At the WC level, Pb substituting for Al (site 2 of 2) in LiAgAl2Se4 in I-4 (1 in 8) shows a calculated widest gap in the density of states around E$_F$ of 1.103 eV and a calculated energy of the lowest unoccupied state relative to the highest occupied state of 0.000 eV.
According to r2SCAN+rVV10+SOC, the (110) surface plane of Pd$_4$AuZn$_5$ in P4/mmm (6.1 Å slab) (remark: doubtful: it includes the strain energy of another functional's geometry) has a γ$_{surf}$ of 1.64 J/m².
At the r2SCAN level, InGa$_4$As$_5$ in Cm shows a unit-cell parameter a of 7.044 Å, a b lattice parameter of 4.067 Å and a unit-cell edge length c of 16.82 Å.
According to PBEsol, a neutral nitrogen-site vacancy (V$_{\mathrm{N}}$) (site 1 of 3) in Ga$_6$N$_3$P$_2$As in Pm (24-atom host supercell, chemical potentials taken from the elemental phases) has a defect formation energy of 2.13 eV.
According to r2SCAN, TiTa$_3$W$_2$N$_6$ in P3m1 has a DOS near E$_F$ (about ±0.4 eV) of 0.312 states/eV per atom, a spin polarisation of the electronic states near the Fermi level of -18.32 % and a maximum site-projected spin moment of 0.301 μ_B.
According to mBEEF, the (010) surface plane of PdCu$_4$ in C2/m (3.7 Å slab) has a DOS near E$_F$ (about ±0.2 eV) of 0.338 states/eV per atom.
According to r2SCAN, the (001) surface plane of V$_3$Ni$_2$ in I4/mmm (9.5 Å slab) has a γ$_{surf}$ of 3.24 J/m².
According to r2SCAN-L, a sheet of Hf$_2$SnSe$_6$ (remark: doubtful) has a calculated widest gap in the density of states around E$_F$ of 0.646 eV.
At the r2SCAN+rVV10 level, a sheet of In$_2$ZrI$_6$ in R-3 (1 monolayer) shows a conduction band minimum below the vacuum level of 4.14 eV.
According to r2SCAN, a substitutional indium impurity at the zinc site (In$_{\mathrm{Zn}}$) (next to 4 Te) in Cd$_2$Zn$_2$STe$_3$ in Pm (1/8 substitution) (remark: doubtful) has a substitution energy of 1.08 eV.
At the r2SCAN+D3(BJ) level, Bi2CN17 in P1 (middle pair) (remark: doubtful: the reference from which the result counts may be unsound) shows an energy of the pair relative to the two isolated defects of -0.825 eV.
According to AM05, a neutral native nitrogen interstitial (N$_{\mathrm{i}}$) in Li$_4$Ca$_3$Si$_2$N$_6$ in C2/m (30-atom host supercell, chemical potentials taken from the elemental phases) (remark: doubtful: it includes the strain energy of another functional's geometry) has a defect formation energy of 2.12 eV.
At the r2SCAN level, In substituting for Ga in VGaO3 in P63/mmc (1 in 8) shows a net μ$_{spin}$ per cell of 16 μ_B and a maximum site-projected spin moment of 1.729 μ_B.
At the r2SCAN level, a substitutional arsenic impurity at the sulfur site (As$_{\mathrm{S}}$) in Mg$_4$STe$_3$ in Pmm2 (1/4 substitution) shows a unit-cell parameter a of 4.470 Å, a b lattice parameter of 9.011 Å, a unit-cell edge length c of 6.144 Å, a doped-site bond distance d$_{avg}$, averaged over the 4 nearest neighbours of 2.655 Å and a ΔV$_{atom}$/V$_{atom}$ of 1.081 %.
At the HSE06 level, the (100) surface plane of FrLiMgTe$_2$ in I-4m2 (11.5 Å slab) shows an average nearest-neighbor distance of 2.956 Å, a film thickness (nucleus to nucleus) of 9.747 Å and a minimum atomic pair distance r$_{min}$ of 2.610 Å.
At the HSE06 level, the (110) surface plane of BaYAgSe$_3$ in Cmcm (8.1 Å slab) shows a VBM depth below vacuum of 5.24 eV.